Co on Si's site near the interface of pseudomorphic Si0.75Ge0.25 on Si(001), 2.1 Å into the Si0.75Ge0.25 from interface 1, at a site bonded to 4 Si
functional: HSE06
remark: one site in one model
ET,vert(0→-1) − EV(Si0.75Ge0.25): 0.43 eV
Franck-Condon shift in the final state of the 0 → -1 charge transition: 0.12 eV
ET,vert(-1→0) − EV(Si0.75Ge0.25): 0.19 eV
Franck-Condon shift in the final state of the -1 → 0 charge transition: 0.12 eV
ΔQ between the relaxed geometries of charge states 0 and -1: 1.9 amu^½ Å